Task: estimate the r2SCAN+SOC result for Hf4NbMoC5N (space group P1).
Answer: electronic DOS in a window of about ±0.4 eV centered on the Fermi energy 0.374 states/eV per atom

Q: What does r2SCAN meta-GGA give for Bi at the Ca position in tetragonal Nb2CaSrO6 (space group No. 121) (1/4 substitution)?
A: The electronic DOS in a window of about ±0.4 eV centered on the Fermi energy is 0.323 states/eV per atom.

Q: What does r2SCAN meta-GGA give for a neutral Zr-on-Cu antisite in cubic ZnCu4Zr (space group No. 216) (24-atom supercell)?
A: The electronic DOS in a window of about ±0.4 eV centered on the Fermi energy is 0.455 states/eV per atom.

Q: What does DFT-LDA give for the neutral vanadium vacancy in trigonal MoVC (space group No. 156) (27-atom supercell)?
A: The electronic DOS in a window of about ±0.4 eV centered on the Fermi energy is 0.587 states/eV per atom.

Q: What does r2SCAN meta-GGA give for Cd substituting for In in Pt2InS3 (space group P-3m1) (25% Cd)?
A: The electronic DOS in a window of about ±0.4 eV centered on the Fermi energy is 0.233 states/eV per atom.

Task: estimate the r2SCAN meta-GGA result for C substituting for P (site 2 of 2) in La6As2P3S (space group P-1) (1 in 9).
Answer: electronic DOS in a window of about ±0.4 eV centered on the Fermi energy 0.178 states/eV per atom

Q: What does AM05 give for rock-salt CoO (space group Fm-3m)?
A: The electronic DOS in a window of about ±0.4 eV centered on the Fermi energy is 1.496 states/eV per atom, the spin polarization around the Fermi energy is -73.15 % and the largest on-site spin moment is 2.419 μ_B.
In the lab, it shows an ordered moment of 3.8 μB (NaCl type, for Co, extrapolated to 0 K).

Task: estimate the HSE06 hybrid DFT result for Ga substituting for Si (site 4 of 5) in W4GeSi7 (space group P4mm) (1 in 28).
Answer: electronic DOS in a window of about ±0.4 eV centered on the Fermi energy 0.119 states/eV per atom